First-principles data

bare Co(0001), reaction [C2H3O2]* + Ru(tmm)(CO)3 → [C2H3O2]Ru(tmm)(CO)2* + CO (Ru(tmm)(CO)3 = tricarbonyl(trimethylenemethane)ruthenium) at a full inhibitor layer of acetic acid (bound by AcOH → C2H3O2* + ½ H2; 6.8 per nm²), less one molecule per cell,, 1.47 nm² cell, gas at 10 Pa by transition-state theory on optB88-vdW//r2SCAN+rVV10 (remark: not checked against measurements; an upper limit; from a constrained structure, not a true saddle; the true top may be higher; with estimated vibrations) → log10 of the rate constant of the reaction from the adsorbed state in s⁻¹ (250 °C) -4.3
clean ruthenium (0001) surface, reaction [C4H9S]* + Ru(EtCp)(dmpd) → dmpd* + [C4H9S]Ru(EtCp) (Ru(EtCp)(dmpd) = (2,4-dimethylpentadienyl)(ethylcyclopentadienyl)ruthenium) at a full inhibitor layer of butanethiol (bound by BuSH → C4H9S* + ½ H2; 5.7 per nm²), less one molecule per cell,, A = 1.57 nm², P = 10 Pa by transition-state theory on rev-vdW-DF2//r2SCAN+rVV10 (remark: not checked against measurements; a higher saddle may lie on the way; from a constrained structure, not a true saddle; with estimated vibrations) → log10 of the rate constant of the reaction from the adsorbed state in s⁻¹ (250 °C) -18.3
clean copper (111) surface, reaction HfCp(NMe2)3 → Hf(C5H5)(NMe2)2* + NMe2* (HfCp(NMe2)3 = (cyclopentadienyl)tris(dimethylamido)hafnium) at a full inhibitor layer of benzenethiol (bound by PhSH → C6H5S* + ½ H2; 5.4 per nm²), less one molecule per cell,, A = 1.48 nm², P = 10 Pa by transition-state theory on optB88-vdW//r2SCAN+rVV10 (remark: not checked against measurements; a surface atom is drawn up, over an unknown barrier; from a constrained structure, not a true saddle; the inhibitors move aside, over an unknown barrier; with estimated vibrations) → log10 of the rate constant of the reaction from the adsorbed state in s⁻¹ (250 °C) -23.7
clean tungsten (110) surface, reaction CF3C2H4SH → C3H4F3S* + H* (by C-H scission), A = 1.13 nm², P = 10 Pa by transition-state theory on rev-vdW-DF2//r2SCAN+rVV10 (remark: this method missed its lab check on sticking probabilities; with estimated vibrations) → log10 of the rate constant of the reaction from the adsorbed state in s⁻¹ (250 °C) 6.9
amorphous WO₃ with 4.1 OH/nm² (model of the native oxide on W), reaction O-[C3H9Si]* + Ru(EtCp)2 → O-Ru(EtCp)* + [C3H9Si]EtCp (Ru(EtCp)2 = bis(ethylcyclopentadienyl)ruthenium) at a full inhibitor layer of (dimethylamino)trimethylsilane (bound by SiMe3(NMe2) + H* → SiC3H9* + C2H7N; 2.7 per nm²), A = 1.46 nm², P = 10 Pa by transition-state theory on optB88-vdW//r2SCAN+rVV10 (remark: not checked against measurements; from a constrained structure, not a true saddle; one patch of a glass that a learned potential made; with estimated vibrations) → log10 of the rate constant of the reaction from the adsorbed state in s⁻¹ (250 °C) -34.5
SiOCH, modeled as methylated amorphous SiO₂ with 2.8 Si-CH₃ and 1.4 OH per nm², reaction O-[C3H9Si]* + RuCp2 → O-Ru(C5H5)* + [C3H9Si]C5H5 (RuCp2 = bis(cyclopentadienyl)ruthenium) at a full inhibitor layer of (dimethylamino)trimethylsilane (bound by SiMe3(NMe2) + H* → SiC3H9* + C2H7N; 0.7 per nm²), A = 1.45 nm², P = 10 Pa by transition-state theory on ωB97M-V//r2SCAN+rVV10 (remark: not checked against measurements; a higher saddle may lie on the way; from a constrained structure, not a true saddle; one patch of a glass that a learned potential made; the slab may have a lower form; with estimated vibrations) → log10 of the rate constant of the reaction from the adsorbed state in s⁻¹ (250 °C) -22.8
clean molybdenum (110) surface, reaction aniline → C6H6N* + H* (by C-H scission), A = 1.12 nm², P = 10 Pa by transition-state theory on rev-vdW-DF2//r2SCAN+rVV10 (remark: this method missed its lab check on sticking probabilities; with estimated vibrations) → log10 of the rate constant of the reaction from the adsorbed state in s⁻¹ (250 °C) 6.3
a-TiO₂ slab with 4.1 surface OH per nm², reaction Ru(tmm)(CO)3 → Ru(tmm)(CO)2* + CO (Ru(tmm)(CO)3 = tricarbonyl(trimethylenemethane)ruthenium) at a full inhibitor layer of pyridine (bound by pyridine + H* → C5H6N*; 1.4 per nm²), less one molecule per cell,, A = 1.46 nm², P = 10 Pa by transition-state theory on optB88-vdW//r2SCAN+rVV10 (remark: not checked against measurements; an unconfirmed saddle; one patch of a glass that a learned potential made; with estimated vibrations) → log10 of the rate constant of the reaction from the adsorbed state in s⁻¹ (250 °C) -3.4
Ru(dmbd)(CO)₂* on a-HfO₂ (6.7 OH per nm²), formed via Ru(dmbd)(CO)₃ → Ru(dmbd)(CO)₂* + CO, reaction Ru(dmbd)(CO)2* + H2 → Ru(dmbd)(CO)(H2)* + CO, A = 1.19 nm², P = 10 Pa by transition-state theory on ωB97M-V//r2SCAN+rVV10 (remark: not checked against measurements; a higher saddle may lie on the way; one patch of a glass that a learned potential made; the ligand could probably leave far faster unaided; the precursor's own reaction is doubtful; the saddle covers only part of the step; with estimated vibrations) → log10 of the rate constant of the reaction from the adsorbed state in s⁻¹ (250 °C) 1.3
dimerized Si(100)-(2×1) surface saturated with one H atom per dimer atom, reaction GeCl4 → GeCl3* + Cl*, A = 1.18 nm², P = 10 Pa by transition-state theory on optB88-vdW//r2SCAN+rVV10 (remark: r2SCAN+rVV10 missed its lab check on sticking probabilities; with estimated vibrations) → log10 of the rate constant of the reaction from the adsorbed state in s⁻¹ (250 °C) -7.6
NH₂/NH-terminated amorphous Si₃N₄ (4.3 NH₂/nm², 4.3 NH/nm²), reaction Mo(CO)6 → Mo(CO)5* + CO at a full inhibitor layer of HCOOH (bound by HCOOH + NH2* → CHO2* + NH3; 4.3 per nm²), less one molecule per cell,, A = 1.16 nm², P = 10 Pa by transition-state theory on rev-vdW-DF2//r2SCAN+rVV10 (remark: not checked against measurements; its edge-sharing tetrahedra may be unusually reactive; one patch of a glass that a learned potential made; the slab has a lower form; with estimated vibrations) → log10 of the rate constant of the reaction from the adsorbed state in s⁻¹ (250 °C) -0.5
amorphous Si₂N₂O with surface coverages of 1.7 nm⁻² for NH₂, 3.4 nm⁻² for OH and 3.4 nm⁻² for NH, reaction O-H* + Ru(tmm)(CO)3 → O-Ru(CO)3(tmm·H)* (Ru(tmm)(CO)3 = tricarbonyl(trimethylenemethane)ruthenium) at a full inhibitor layer of (dimethylamino)trimethylsilane (bound by SiMe3(NMe2) + H* → SiC3H9* + C2H7N; 2.5 per nm²), less one molecule per cell,, A = 1.18 nm², P = 10 Pa by transition-state theory on ωB97M-V//r2SCAN+rVV10 (remark: not checked against measurements; its edge-sharing tetrahedra may be unusually reactive; one patch of a glass that a learned potential made; the slab has a lower form; with estimated vibrations) → log10 of the rate constant of the reaction from the adsorbed state in s⁻¹ (250 °C) -9.5
Cu₂O(100) with 5.6 bridging OH/nm² (model of native copper oxide), reaction O-H* + Hf(MeCp)2Me(OMe) → O-Hf(MeCp)2(OMe)* + CH4 (Hf(MeCp)2Me(OMe) = methoxo(methyl)bis(methylcyclopentadienyl)hafnium), A = 1.43 nm², P = 10 Pa by transition-state theory on HSE06-D3(BJ)//r2SCAN+rVV10 (remark: r2SCAN+rVV10 missed its lab check on sticking probabilities; with estimated vibrations) → log10 of the rate constant of the reaction from the adsorbed state in s⁻¹ (250 °C) 3.8
amorphous Al2O3 with 7.2 OH per nm², reaction MoCl5 → MoCl4* + Cl* at a full inhibitor layer of hexanethiol (bound by HexSH + OH* → C6H13S* + H2O; 4.5 per nm²), less one molecule per cell,, 1.11 nm² cell, gas at 10 Pa by transition-state theory on optB88-vdW//r2SCAN+rVV10 (remark: not checked against measurements; one patch of a glass that a learned potential made; the slab has a lower form; the top may be a constrained point on the way into the layer; with estimated vibrations) → log10 of the rate constant of the reaction from the adsorbed state in s⁻¹ (400 °C) 3.5
a-Ta₂O₅ slab with 4.7 surface OH per nm², reaction [C6H6N]* + Ru(tmm)(CO)3 → [C6H6N]Ru(tmm)(CO)2* + CO (Ru(tmm)(CO)3 = tricarbonyl(trimethylenemethane)ruthenium) at a full inhibitor layer of aniline (bound by aniline + OH* → C6H6N* + H2O; 3.9 per nm²), less one molecule per cell,, A = 1.27 nm², P = 10 Pa by transition-state theory on HSE06-D3(BJ)//r2SCAN+rVV10 (remark: not checked against measurements; from a constrained structure, not a true saddle; one patch of a glass that a learned potential made; the slab has a lower form; with estimated vibrations) → log10 of the rate constant of the reaction from the adsorbed state in s⁻¹ (250 °C) -10.8
hydroxylated monoclinic ZrO2(-111), with 4.5 bridging OH per nm², carrying the product of O-H* + Ru(tmm)(CO)3 → O-Ru(CO)3(tmm·H)*, reaction Ru(CO)3(tmm·H)* + H2 → RuH(CO)3* + tmm·H2, A = 1.33 nm², P = 10 Pa by transition-state theory on ωB97M-V//r2SCAN+rVV10 (remark: not checked against measurements; with estimated vibrations) → log10 of the rate constant of the reaction from the adsorbed state in s⁻¹ (250 °C) -2.2